DFT results

* GaAl2PAs2 in P3m1, trigonal, +1.2% biaxial strain in the (0001) plane: ωB97X calculated E_g (direct) 6.550 eV, total energy per atom referenced to zero strain 3.348 meV/atom, average of the two in-plane principal stresses (tension taken as positive) 2.327 GPa
* Ag2ZnSnS4 in Pc, monoclinic, +1.5% biaxial strain in the (001) plane, other dimensions held: PBEsol+D3 calculated energy gap 0.6 eV
* NaIn2I3 in Immm, orthorhombic, -3% biaxial strain in the (010) plane: GGA-PBEsol ⟨ε_∞⟩ 7.048, zero-frequency electronic refractive index (directional average) 2.655
* RbVF6 in R-3m, rhombohedral: r²SCAN cell volume per atom 16 Å³/atom